DFT results

1. InZn2CdSr (Imm2): MACE-MPA-0 (machine-learned potential) arithmetic mean of the Voigt and Reuss shear moduli 16.77 GPa, isotropic Young's modulus in the Voigt–Reuss–Hill (VRH) scheme 43.87 GPa, Poisson's ratio (Hill) 0.308, vL (polycrystal) 3.164 km s⁻¹, speed of sound (shear waves, polycrystal) 1.667 km s⁻¹, ΘD (elastic) 191.0 K
2. CsKAl2Pb2 (P4mm): DFT-r2SCAN arithmetic mean of the Voigt and Reuss shear moduli 8.70 GPa, isotropic Young's modulus in the Voigt–Reuss–Hill (VRH) scheme 21.82 GPa, elastic stiffness constant C11 42.24 GPa, elastic stiffness constant C12 12.38 GPa, elastic stiffness constant C13 7.93 GPa, elastic stiffness constant C33 13.62 GPa
3. CaGeTe2 (Pm): MACE-MPA-0 (machine-learned potential) arithmetic mean of the Voigt and Reuss shear moduli 17.51 GPa, isotropic Young's modulus in the Voigt–Reuss–Hill (VRH) scheme 44.54 GPa, Poisson's ratio (Hill) 0.272, vL (polycrystal) 3.392 km s⁻¹, speed of sound (shear waves, polycrystal) 1.900 km s⁻¹, ΘD (elastic) 199.4 K
4. BiAgKCl6 (C2): DFT-PBEsol arithmetic mean of the Voigt and Reuss shear moduli 3.74 GPa, isotropic Young's modulus in the Voigt–Reuss–Hill (VRH) scheme 10.15 GPa, Poisson's ratio (Hill) 0.358, vL (polycrystal) 2.228 km s⁻¹, speed of sound (shear waves, polycrystal) 1.049 km s⁻¹, ΘD (elastic) 112.0 K
5. NiMoCoAl (Pmmm): SevenNet-0 (machine-learned potential) arithmetic mean of the Voigt and Reuss shear moduli 59.16 GPa, isotropic Young's modulus in the Voigt–Reuss–Hill (VRH) scheme 161.1 GPa, Poisson's ratio (Hill) 0.362, vL (polycrystal) 5.913 km s⁻¹, speed of sound (shear waves, polycrystal) 2.751 km s⁻¹, ΘD (elastic) 394.6 K
6. SnCuScS3 (Ama2): PET-OMat-S (machine-learned potential) arithmetic mean of the Voigt and Reuss shear moduli 17.84 GPa, isotropic Young's modulus in the Voigt–Reuss–Hill (VRH) scheme 46.91 GPa, Poisson's ratio (Hill) 0.315, vL (polycrystal) 3.850 km s⁻¹, speed of sound (shear waves, polycrystal) 2.003 km s⁻¹, ΘD (elastic) 245.3 K
7. BiAg2KCl6 (R-3): DFT-PBEsol arithmetic mean of the Voigt and Reuss shear moduli 5.49 GPa, isotropic Young's modulus in the Voigt–Reuss–Hill (VRH) scheme 14.66 GPa, elastic stiffness constant C11 27.75 GPa, elastic stiffness constant C12 14.45 GPa, elastic stiffness constant C13 9.67 GPa, elastic stiffness constant C33 16.96 GPa
8. AlGa4Sb5 (I-4): PET-OMAD-S (machine-learned potential) arithmetic mean of the Voigt and Reuss shear moduli 27.00 GPa, isotropic Young's modulus in the Voigt–Reuss–Hill (VRH) scheme 68.33 GPa, elastic stiffness constant C11 78.64 GPa, elastic stiffness constant C12 30.22 GPa, elastic stiffness constant C13 36.73 GPa, elastic stiffness constant C33 72.48 GPa